Computed values

| crystal | system | functional | remark | (-/0) defect level above the top of the valence band [eV] | (-/0) defect level below the bottom of the conduction band [eV] |
|---|---|---|---|---|---|
| 4H-SiC | pair made of a vacant C site and substitutional Ti on the Si site (Vac<sub>C</sub>–Ti<sub>Si</sub>), at the h site of C and the k site of Si, spin moment 0 μB in charge state 0 and 1 μB in charge state -1 | DFT-HSE06 | the spin is unsure | 1.91 | 1.23 |